Formula; Case; Method; Remark; Result
clean molybdenum (110) surface; "Mo(CO)6 adsorbed on a full inhibitor layer of bis(dimethylamino)dimethylsilane (bound by SiMe2(NMe2)2 → SiC6H17N2* + ½ H2; 2.0 per nm²), supercell area of 1.54 nm²"; transition-state theory on r2SCAN+rVV10; "not checked against measurements; with estimated vibrations"; "Arrhenius activation energy of molecular desorption (250 °C) 0.40 eV; log10 of the prefactor of molecular desorption in s⁻¹ (250 °C) 16.4; log10 of the rate constant of molecular desorption in s⁻¹ (150 °C) 11.6; log10 of the rate constant of molecular desorption in s⁻¹ (250 °C) 12.6"
gas-phase reaction AlH2(NEtMe) → AlH2(NHMe) + C2H4; -; ωB97M-V//PBE0-D3(BJ); not checked against measurements; "reaction enthalpy at 298 K 75.3 kJ/mol; Gibbs energy of reaction at 298 K and 1 bar 29 kJ/mol; Gibbs energy of reaction at 500 K and 1 bar -4 kJ/mol; Gibbs energy of reaction at 700 K and 1 bar -36 kJ/mol"
formation of [HfCl(OH)5]²⁻ from [Hf(OH)6]²⁻, Cl⁻ and H⁺ in aqueous solution with release of H2O; -; r2SCAN-D4/SMD//B3LYP-D4 with 12 explicit outer waters; "not checked against measurements, and ωB97M-V/SMD's mean absolute error on binding constants is 1.8 log units; a structure keeps a stray imaginary mode"; log10 of the equilibrium constant at 25 °C 3.9
Si(100) 2×1 with both atoms of every dimer bearing one Cl; "etch step (*Ge)SiCl3 + *Ge-Cl → *Ge-*Ge + SiCl4(g) (SiCl4 leaving, with a neighbour's Cl; once the site has reacted with 2 Cl2; Ge in place of three of the site's Si neighbours), cell area 1.18 nm²"; r2SCAN+rVV10; "this method missed its lab check on desorption; a better way to the gas may need less; includes the strain of a crowded layer; other bonds change too"; desorption energy of the gaseous product 0.22 eV
CHC(CF3)O* + O* → CC(CF3)O* + OH* on Ir(111); -; harmonic transition-state theory on r2SCAN+rVV10//rev-vdW-DF2; the same calculation in rev-vdW-DF2 missed its lab check on barriers; "log10 of the forward rate constant in s⁻¹ (200 °C, per site at unit coverages) -1.5; log10 of the forward rate constant in s⁻¹ (300 °C, per site at unit coverages) 1.1; log10 of the forward rate constant in s⁻¹ (400 °C, per site at unit coverages) 2.9; log10 of the backward rate constant in s⁻¹ (300 °C, per site at unit coverages) 3.0"
bare W(110); "Hf(NO3)4 adsorbed on a full inhibitor layer of bis(dimethylamino)dimethylsilane (bound by SiMe2(NMe2)2 → SiC4H12N* + C2H6N*; 1.3 per nm²), 1.48 nm² cell"; transition-state theory on optB88-vdW//r2SCAN+rVV10; "not checked against measurements; the adsorbed precursor is ionized, so this holds only at about one per cell; with estimated vibrations"; "Arrhenius activation energy of molecular desorption (250 °C) 1.03 eV; log10 of the rate constant of molecular desorption in s⁻¹ (150 °C) 5.4; log10 of the rate constant of molecular desorption in s⁻¹ (250 °C) 7.7; log10 of the rate constant of molecular desorption in s⁻¹ (350 °C) 9.3"
3C-SiC (space group F-43m) with 0.926% of the Si atoms replaced by P (4.5×10²⁰ cm⁻³); periodic dopants in charge state q = 0, undoped lattice parameters from r2SCAN, w/o SOC; r²SCAN; not checked against measurements; "shift of the valence band edge on doping (aligned at the host's cores) -0.013 eV; spectral weight kept by the valence band edge 99 %; share of the valence band edge on P 0.2 %; shift of the conduction band edge on doping (aligned at the host's cores) -0.024 eV; spectral weight kept by the conduction band edge 99 %; share of the conduction band edge on P 1.6 %"
a-Al2O3 slab with 7.2 surface OH per nm²; "reaction [C2H3O2]* + MoF6 → F* + [C2H3O2]MoF5* at a full inhibitor layer of acetic acid (bound by AcOH + OH* → C2H3O2* + H2O; 5.4 per nm²), supercell area of 1.11 nm²"; rev-vdW-DF2//r2SCAN+rVV10; "not checked against measurements; from a constrained structure, not a true saddle; one patch of a glass that a learned potential made; the constraint may raise the top; the reference layer relaxed to a lower form; the slab has a lower form"; "transition-state energy (relative to the separated reactants) 2.04 eV; activation barrier (from the adsorbed state) 2.30 eV"
Y/Nb co-substituted Pca2₁ HfO2 (Y on 6.25% of cation sites, Nb on 6.25% of cation sites); unstressed, disorder represented by a single Hf28Y2Nb2O64 quasirandom cell; GGA-PBEsol; not checked against measurements; "Hill bulk modulus 213 GPa; Hill shear modulus 109 GPa"
fifth transition state in the aqueous cleavage of the Ge-O bond of GeF3-OGe(OH)3 (a cluster model of GeO2) by HCl; "3 further explicit waters, etchant at 1 mol/L, its parts already together, associative path; at this point: Ge-O breaks"; B3LYP-D4/C-PCM; -; "Ge-O distance (bond to the leaving group) 2.882 Å; magnitude of the imaginary frequency 61 cm-1"
monolayer In2S3 in the α-In2Se3 structure; fixed-cell homogeneous polarization reversal path at a biaxial strain of -1%; LDA; not checked against measurements; switching barrier 20.52 meV per 5-atom cell
the gas-phase dissociation CdCl → Cd + Cl; -; B2GP-PLYP-D3(BJ)//ωB97X-D3(BJ); not checked against measurements; bond dissociation energy at 0 K 1.84 eV